Computed values

Ca3Cu2Ga [No. 123] by MACE-MPA-0 (machine-learned potential) -> shear modulus (Hill average) 24.41 GPa, Young's modulus (Hill average) 60.26 GPa, elastic constant C11 70.87 GPa, elastic constant C12 20.22 GPa, elastic constant C13 25.46 GPa, elastic constant C33 56.79 GPa
BaCaCu2AsP [No. 12] by HSE06 -> formation energy -0.92 eV/atom